the reaction MoO2Br* → MoO2* + Br* on Mo(110) | r2SCAN+rVV10//rev-vdW-DF2 (remark: the same calculation in rev-vdW-DF2 missed its lab check; an earlier saddle may be higher) | activation energy (Ea) relative to the adsorbed reactant state: 0.38 eV
SiClI₂* dissociation into SiI₂* and Cl* on the Si-terminated C49-TiSi₂(021) surface (a < c < b) | optB88-vdW//rev-vdW-DF2 (remark: the same calculation in rev-vdW-DF2 missed its lab check; the surface itself rearranges; an adsorbate has partly split; the barrier may be far too high, as the path may not begin at the reactant's lowest pose) | activation energy (Ea) relative to the adsorbed reactant state: 0.67 eV
reaction Ti(N(CH3)2)2(Cp)* → Ti(N(CH3)2)(Cp)* + N(CH3)2* on Si-terminated TiSi(210) (axes b < c < a) | rev-vdW-DF2 (remark: this method missed its lab check) | activation energy (Ea) relative to the adsorbed reactant state: 0.37 eV
CH₃I(a) → CH₃(a) + I(a) on the Si-terminated (101̄2) face of NbSi₂ | r2SCAN+rVV10//rev-vdW-DF2 (remark: the same calculation in rev-vdW-DF2 missed its lab check) | activation energy (Ea) relative to the adsorbed reactant state: 0.76 eV | transition-state energy relative to the gas-phase reactant: 0.03 eV
cyclo[C(CH(CH₃)₂)CH₂CH₂C(CH₃)CHCH]* → cyclo[C(CH(CH₃)₂)CHCH₂C(CH₃)CHCH]* + H* on Ru(0001) | RPBE//rev-vdW-DF2 | activation energy (Ea) relative to the adsorbed reactant state: 0.36 eV | transition-state energy relative to the gas-phase reactant: 0.43 eV
reaction Rh(acac)(CO)2* → Rh(CO)2* + acac* on Rh(111) precovered with 5.1 H per nm², 1.57 nm² cell, acac: acetylacetonate | rev-vdW-DF2 (remark: this method missed its lab check on clean surfaces' barriers; DFT didn't follow the whole path) | activation energy (Ea) relative to the adsorbed reactant state: 1.04 eV | transition-state energy relative to the gas-phase reactant: -2.13 eV | difference in gas-referenced transition-state energy between the covered and clean surfaces (covered − clean): 0.19 eV
reaction TaCpN(CO)* → TaCpN* + CO* on N-terminated ε-TaN(10-11) | rev-vdW-DF2 (remark: this method missed its lab check) | activation energy (Ea) relative to the adsorbed reactant state: 0.59 eV
the reaction SiF2CH3* → CH3* + SiF2* on Si-terminated TaSi2(10-12) | RPBE//rev-vdW-DF2 | activation energy (Ea) relative to the adsorbed reactant state: 0.78 eV